Mo1 S5 Te1 V2 in P3m1, trigonal by r2SCAN+D3(BJ) -> E<sub>form</sub> -0.9 eV/atom
Mo4 Rh1 in R-3m, rhombohedral by MACE-MPA-0 (machine-learned potential) -> volume 15 Å^3/atom
strontium carbonate in R3m, rhombohedral by SCAN -> m<sub>h</sub>* (harmonic average over directions) 1.832 m0
Ag2 Au1 Rb1 S2 in C2/m, monoclinic, +1.6% biaxial strain in the (010) plane by HSE06 hybrid DFT -> calculated band gap 2.6 eV